transition-state theory on rev-vdW-DF2//r2SCAN+rVV10 (no better than guessing on published processes) predicts that the initial uptake of MoCl5 after the inhibitor butylphosphonic acid (100 Pa; a layer with a one-molecule gap in each cell wherever it stays) on Si(100)-(2×1), with one H on each dimer atom versus amorphous SiO2 with 4.1 OH per nm² (precursor at 10 Pa) (remark: this method missed its lab check on sticking probabilities; first steps on ideal surfaces, not a film's selectivity; one patch of a glass that a learned potential made; the slab has a lower form; this approach missed its lab check on selectivity) has a log10(uptake rate on H-terminated Si / uptake rate on SiO2) at 250 °C of -4.0, a log10(uptake rate on H-terminated Si / uptake rate on SiO2) at 400 °C of -3.7 and a log10(uptake rate on H-terminated Si / uptake rate on SiO2) at 550 °C of -3.5.